PBEsol predicts that zinc cadmium sulfide (ZnCdS2) (#123) (remark: without LO-TO splitting) has a highest phonon wavenumber at q = 0 (without LO–TO splitting) of 288 cm^-1. rev-vdW-DF2 predicts that the Pd-Al compound PdAl2 (#225) has a mean atomic volume of 17.3 Å³ per atom.